DFT results

According to r2SCAN+rVV10 on rescaled rev-vdW-DF2 geometries, outward diffusion of F at the Si-terminated ZrSi2(021) surface (axes c < a < b, the most weakly bound atom of an adsorbed layer of 9.8 F atoms/nm² (6 per cell), with the others left on the surface, from its most stable site up to 2.58 Å deep to that on the surface) (remark: not checked against measurements; metastable, as a structure with a displaced host atom lies lower; a whole plane shifted sideways, so it may depend on the slab's size; a lower minimum on the inner side makes the barrier from there higher; the saddle leads to a state with another adatom moved) has an E_a (overall, without ZPE) of 1.47 eV.
At the ωB97M-V//r2SCAN+rVV10 level, the reaction Si-H* + Sn(NMe2)4 → Si-Sn(NMe2)3* + HNMe2 (ligand exchange on a hydrogen-ended surface) on Si0.5Ge0.5(100)-(2×1), with one H on each dimer atom (1.22 nm² cell) (remark: not checked against measurements; includes a rearrangement after desorption; one random arrangement of the alloy; the saddle may be that of another motion) shows a max(E_j − E_i) over all states i and later states j of the reaction path, including the desorbed state of 0.76 eV.
According to BEEF-vdW on rescaled rev-vdW-DF2 geometries, phosphorus in-diffusion at Rh(100) (1.7 P atoms/nm² coverage, out of the favoured surface site into the favoured site 2.15 to 4.3 Å below the surface) (remark: not checked against measurements; the saddle leads to a state with a displaced host atom) has an E_a (overall, without ZPE) of 3.18 eV.
At the HSE06-D3(BJ)//r2SCAN+rVV10 level, the reaction O-SiH2(NHtBu)* + O → O-SiH(NHtBu)* + OH (hydrogen abstraction by a radical; following O-H* + SiH2(NHtBu)2 → O-SiH2(NHtBu)* + tBuNH2; the grafted Si is bonded to one O of the surface) on α-cristobalite SiO2(101) with 4.9 single silanols per nm² (1.63 nm² cell) (remark: not checked against measurements; no saddle was found) shows an overall barrier E_b (biggest climb from any state to a downstream state, up to and including desorption) of 0.16 eV.
At the RPBE on rescaled rev-vdW-DF2 geometries level, inward diffusion of O at the Pd(111) surface (the most weakly bound atom of an adsorbed layer of 5.0 O atoms/nm² (3 per cell), with the others left on the surface, from its most stable site on the surface to that up to 2.15 Å deep) (remark: not checked against measurements) shows an E_a (overall, without ZPE) of 1.03 eV.
At the ωB97M-V//r2SCAN+rVV10 level, the ligand transfer F* + SiCl2(CH3)2 → Cl* + SiFCl(CH3)2, which hands Cl to a top Sc atom (originally bonded to 5 F) on 5-fold site on the ScF3(100) surface (1.62 nm^2 surface supercell) (remark: r2SCAN+rVV10 missed its lab check on barriers; a more strongly bound state lies off this path) shows a largest cumulative energy rise from any state to a later one on the reaction and desorption pathway of 0.67 eV.
According to rev-vdW-DF2//r2SCAN+rVV10, the ligand transfer F* + SiHCl(CH3)2 → Cl* + SiHF(CH3)2, which hands Cl to a top Ga atom (originally bonded to 5 F) on GaF3 in amorphous form (1.39 nm^2 surface supercell) (remark: r2SCAN+rVV10 missed its lab check on barriers; a more strongly bound state lies off this path; one site of one small amorphous model) has a largest cumulative energy rise from any state to a later one on the reaction and desorption pathway of 0.43 eV.
According to rev-vdW-DF2, S in-diffusion at the Si-terminated (011) surface of MnP-type RhSi (b < a < c setting, 1.3 S/nm², from the most stable surface site to the most stable site within 2.15 Å of the surface) (remark: not checked against measurements; the saddle leads to a state with a displaced host atom) has an E_a (overall, without ZPE) of 3.85 eV.
At the r2SCAN+rVV10 level, the etch step (*N)2(*NH)SiF + HF(g) + NH3(g) → (*N)(*NH)SiF2 + *NH + NH3(g) (HF breaking the Si-N back bond (to *N), with NH3 as the proton's relay) on β-Si3N4(0001) with 6.0 NH2 and 6.0 NH per nm² (1.50 nm² cell) (remark: this method missed its lab check on barriers; a better way to the gas may need less; a higher saddle may lie on the way; the saddle covers only a later part of the step) shows a largest cumulative energy rise from any state to a later one on the reaction and desorption pathway of 1.26 eV.
At the RPBE on rescaled rev-vdW-DF2 geometries level, N in-diffusion at γ-TiAl(110) with Al termination (indices of the four-atom cell, the most weakly bound atom of an adsorbed layer of 4.4 N atoms/nm² (3 per cell), with the others left on the surface, from its most stable site on the surface to that up to 2.15 Å deep) (remark: not checked against measurements; the shallow and deep sites lie at nearly one depth) shows an E_a (overall, without ZPE) of 0.90 eV.
At the r2SCAN+rVV10 on rescaled rev-vdW-DF2 geometries level, nitrogen in-diffusion at Mo(111) (initial state: most stable subsurface site down to 2.15 Å, final state: most stable site 2.15–4.3 Å deep, moving atom: the most weakly adsorbed of 3 N per cell (5.8 nm⁻²), others remain adsorbed) (remark: not checked against measurements) shows an E_a (overall, without ZPE) of 1.70 eV.
At the RPBE//r2SCAN+rVV10 level, the reaction Cl* + AlMe2* → AlMe2Cl (ligand's removal by a reducing agent's fragment; following AlMe2Cl → AlMe2* + Cl*; the grafted Al is bonded to two Al of the surface) on pristine Al(111) surface (periodic surface cell, 1.10 nm²) (remark: not checked against measurements; no saddle was found) shows a max(E_j − E_i) over all states i and later states j of the reaction path, including the desorbed state of 0.09 eV.